Computed values

Within r2SCAN, Sn substituting for Al at the (112)[1-10] symmetric tilt grain boundary in θ-CuAl2 (1.21 solute atoms per nm²) (remark: not checked against measurements; may include another fault beside the boundary; a lower structure may exist) is found to have an E_seg at the most stable site vs. the same site type in bulk CuAl2 (negative if bound) of -0.29 eV.